Computed values

[transition-state theory on r²SCAN+rVV10 (no better than guessing on published processes)] bare Ru(0001) versus amorphous SiO2 with 4.1 OH per nm², initial uptake of tricarbonyl(2,3-dimethylbutadiene)ruthenium after the inhibitor (dimethylamino)trimethylsilane (100 Pa; a layer with a one-molecule gap in each cell wherever it stays), precursor at 10 Pa (remark: this method missed its lab check on sticking probabilities; first steps on ideal surfaces, not a film's selectivity; one patch of a glass that a learned potential made; the limits are for a further step that takes 1 s or no time; the slab has a lower form; this approach missed its lab check on selectivity; uptake on Ru(0001) may be too high; uptake on SiO2 is rough): lower limit of log10 of the uptake rate on Ru(0001) over that on SiO2 (250 °C) = 23.0, upper limit of log10 of the uptake rate on Ru(0001) over that on SiO2 (250 °C) = 24.4